First-principles data

Compound; Symmetry; Method; Result
Ra2GdCu2CoO7; Pmmm; r2SCAN+U shifted to the HSE06 gap; "n(0) 2.49; optical permittivity ε_opt 6.18; index of refraction at 589 nm 3.10; birefringence Δn at long wavelengths 0.419; birefringence (λ = 589 nm) 0.967; energy at which direct absorption first reaches 1 per micrometre 2.26 eV"
Cs5PTe; P4/mmm; r2SCAN+rVV10 shifted to the HSE06 gap; "n(0) 2.33; optical permittivity ε_opt 5.41; index of refraction at 589 nm 3.03; birefringence Δn at long wavelengths 0.003; birefringence (λ = 589 nm) 0.310; energy at which direct absorption first reaches 1 per micrometre 1.45 eV"
C10H13NO5; P-1; r2SCAN+rVV10 shifted to the HSE06 gap; "n(0) 1.79; optical permittivity ε_opt 3.19; index of refraction at 589 nm 1.86; birefringence Δn at long wavelengths 0.477; birefringence (λ = 589 nm) 0.568; Abbe number Vd 14"
BaCeO3; Imma; r2SCAN shifted to the HSE06 gap; "n(0) 2.06; optical permittivity ε_opt 4.24; index of refraction at 589 nm 2.12; birefringence Δn at long wavelengths 0.028; birefringence (λ = 589 nm) 0.030; Abbe number Vd 25"
KFe3(HPO4)2(H2PO4)F2; C2/c; r2SCAN+U shifted to the HSE06 gap; "n(0) 1.61; optical permittivity ε_opt 2.59; index of refraction at 589 nm 1.62; birefringence Δn at long wavelengths 0.036; birefringence (λ = 589 nm) 0.038; Abbe number Vd 61"
SmZrF7; P21; r2SCAN shifted to the HSE06 gap; "n(0) 1.47; optical permittivity ε_opt 2.17; index of refraction at 589 nm 1.48; birefringence Δn at long wavelengths 0.013; birefringence (λ = 589 nm) 0.014; Abbe number Vd 81"
C4H11NO6P2; P-1; r2SCAN+rVV10 shifted to the HSE06 gap; "n(0) 1.61; optical permittivity ε_opt 2.61; index of refraction at 589 nm 1.63; birefringence Δn at long wavelengths 0.051; birefringence (λ = 589 nm) 0.052; Abbe number Vd 75"
C4H12B10O4; P-1; r2SCAN+rVV10 shifted to the HSE06 gap; "n(0) 1.72; optical permittivity ε_opt 2.95; index of refraction at 589 nm 1.74; birefringence Δn at long wavelengths 0.099; birefringence (λ = 589 nm) 0.104; Abbe number Vd 50"
C14H19N7; P-1; r2SCAN+rVV10 shifted to the HSE06 gap; "n(0) 1.67; optical permittivity ε_opt 2.79; index of refraction at 589 nm 1.70; birefringence Δn at long wavelengths 0.053; birefringence (λ = 589 nm) 0.057; Abbe number Vd 39"
CaVF4; I41md; r2SCAN+U shifted to the HSE06 gap; "n(0) 1.48; optical permittivity ε_opt 2.19; index of refraction at 589 nm 1.49; birefringence Δn at long wavelengths 0.022; birefringence (λ = 589 nm) 0.022; Abbe number Vd 68"
brannerite-type copper metavanadate; C2/m; r2SCAN shifted to the HSE06 gap; "n(0) 2.31; optical permittivity ε_opt 5.33; index of refraction at 589 nm 2.40; birefringence Δn at long wavelengths 0.225; birefringence (λ = 589 nm) 0.257; Abbe number Vd 19"
Sr2OBrCl; C2/m; r2SCAN+rVV10 shifted to the HSE06 gap; "n(0) 1.75; optical permittivity ε_opt 3.06; index of refraction at 589 nm 1.78; birefringence Δn at long wavelengths 0.037; birefringence (λ = 589 nm) 0.040; Abbe number Vd 39"
PtAs2; Pa-3; r2SCAN shifted to the HSE06 gap; "n(0) 4.59; optical permittivity ε_opt 21.1; index of refraction at 589 nm 6.07; energy at which direct absorption first reaches 1 per micrometre 1.44 eV; computed onset energy in excess of the band gap Eg 0.83 eV; energy at which direct absorption first reaches 10 per micrometre 1.54 eV"
Fe2WO6; Pnnm; r2SCAN+U shifted to the HSE06 gap; "n(0) 2.34; optical permittivity ε_opt 5.48; index of refraction at 589 nm 2.48; birefringence Δn at long wavelengths 0.187; birefringence (λ = 589 nm) 0.207; Abbe number Vd 13"
Ca5Ta4O15; P-3m1; r2SCAN shifted to the HSE06 gap; "n(0) 2.03; optical permittivity ε_opt 4.13; index of refraction at 589 nm 2.08; birefringence Δn at long wavelengths 0.063; birefringence (λ = 589 nm) 0.069; Abbe number Vd 33"
Sr2Mg(BO3)2; C2/m; r2SCAN shifted to the HSE06 gap; "n(0) 1.71; optical permittivity ε_opt 2.94; index of refraction at 589 nm 1.73; birefringence Δn at long wavelengths 0.075; birefringence (λ = 589 nm) 0.078; Abbe number Vd 68"
Rb2TcCl4F2; C2/m; r2SCAN+rVV10 shifted to the HSE06 gap; "n(0) 1.79; optical permittivity ε_opt 3.19; index of refraction at 589 nm 1.83; birefringence Δn at long wavelengths 0.180; birefringence (λ = 589 nm) 0.214; Abbe number Vd 23"
BiAuO2; P21/m; r2SCAN shifted to the HSE06 gap; "n(0) 2.56; optical permittivity ε_opt 6.56; index of refraction at 589 nm 2.78; birefringence Δn at long wavelengths 0.191; birefringence (λ = 589 nm) 0.352; energy at which direct absorption first reaches 1 per micrometre 2.51 eV"
K4Sr2SiP4; Cc; r2SCAN+rVV10 shifted to the HSE06 gap; "n(0) 2.46; optical permittivity ε_opt 6.03; index of refraction at 589 nm 2.80; birefringence Δn at long wavelengths 0.039; birefringence (λ = 589 nm) 0.088; energy at which direct absorption first reaches 1 per micrometre 1.72 eV"
CsNa2Pb2Br7; I4/mmm; r2SCAN+rVV10 shifted to the HSE06 gap; "n(0) 2.06; optical permittivity ε_opt 4.23; index of refraction at 589 nm 2.21; birefringence Δn at long wavelengths 0.069; birefringence (λ = 589 nm) 0.145; energy at which direct absorption first reaches 1 per micrometre 2.61 eV"
CsHIBr; Pm; r2SCAN+rVV10 shifted to the HSE06 gap; "n(0) 1.73; optical permittivity ε_opt 2.99; index of refraction at 589 nm 1.77; birefringence Δn at long wavelengths 0.324; birefringence (λ = 589 nm) 0.372; Abbe number Vd 23"
PbMg3Br8; R-3m; r2SCAN+rVV10 shifted to the HSE06 gap; "n(0) 1.95; optical permittivity ε_opt 3.79; index of refraction at 589 nm 2.00; birefringence Δn at long wavelengths 0.066; birefringence (λ = 589 nm) 0.074; Abbe number Vd 25"
Bi2Cu2O2TeSe; P4mm; r2SCAN shifted to the HSE06 gap; "n(0) 3.59; optical permittivity ε_opt 12.9; index of refraction at 589 nm 4.54; birefringence Δn at long wavelengths 0.163; birefringence (λ = 589 nm) 0.015; energy at which direct absorption first reaches 1 per micrometre 0.93 eV"
ordered W0.25Mo0.75TeSe; P3m1; r2SCAN+rVV10 shifted to the HSE06 gap; "n(0) 3.80; optical permittivity ε_opt 14.4; index of refraction at 589 nm 4.57; birefringence Δn at long wavelengths 0.802; birefringence (λ = 589 nm) 1.142; energy at which direct absorption first reaches 1 per micrometre 1.52 eV"
RbBiGeO4; P21/m; r2SCAN shifted to the HSE06 gap + SOC; "n(0) 1.84; optical permittivity ε_opt 3.40; index of refraction at 589 nm 1.89; birefringence Δn at long wavelengths 0.068; birefringence (λ = 589 nm) 0.080; Abbe number Vd 23"
K3Pm2DyTe6; C2/m; r2SCAN+rVV10 shifted to the HSE06 gap; "n(0) 2.51; optical permittivity ε_opt 6.29; index of refraction at 589 nm 2.83; birefringence Δn at long wavelengths 0.183; birefringence (λ = 589 nm) 0.339; energy at which direct absorption first reaches 1 per micrometre 2.74 eV"
ZrP2S6; Fdd2; r2SCAN+rVV10 shifted to the HSE06 gap; "n(0) 2.33; optical permittivity ε_opt 5.41; index of refraction at 589 nm 2.49; birefringence Δn at long wavelengths 0.214; birefringence (λ = 589 nm) 0.283; Abbe number Vd 8.9"
CsBa2Mn2F11; I4/mmm; r2SCAN+U shifted to the HSE06 gap; "n(0) 1.51; optical permittivity ε_opt 2.29; index of refraction at 589 nm 1.53; birefringence Δn at long wavelengths 0.048; birefringence (λ = 589 nm) 0.051; Abbe number Vd 56"
Rb2CrSnCl6; C2/m; r2SCAN+U+rVV10 shifted to the HSE06 gap; "n(0) 1.87; optical permittivity ε_opt 3.51; index of refraction at 589 nm 1.96; birefringence Δn at long wavelengths 0.031; birefringence (λ = 589 nm) 0.078; energy at which direct absorption first reaches 1 per micrometre 2.43 eV"
SrNb(PO4)2; C2/m; r2SCAN shifted to the HSE06 gap; "n(0) 1.74; optical permittivity ε_opt 3.02; index of refraction at 589 nm 1.77; birefringence Δn at long wavelengths 0.061; birefringence (λ = 589 nm) 0.076; energy at which direct absorption first reaches 1 per micrometre 2.44 eV"
Cs2SrNiF6; Fm-3m; r2SCAN+U shifted to the HSE06 gap; "n(0) 1.55; optical permittivity ε_opt 2.39; index of refraction at 589 nm 1.56; Abbe number Vd 83; energy at which direct absorption first reaches 1 per micrometre 6.87 eV; computed onset energy in excess of the band gap Eg 0.24 eV"
CaAg2HgBr6; R3; r2SCAN+rVV10 shifted to the HSE06 gap; "n(0) 2.09; optical permittivity ε_opt 4.35; index of refraction at 589 nm 2.21; birefringence Δn at long wavelengths 0.009; birefringence (λ = 589 nm) 0.011; energy at which direct absorption first reaches 1 per micrometre 2.63 eV"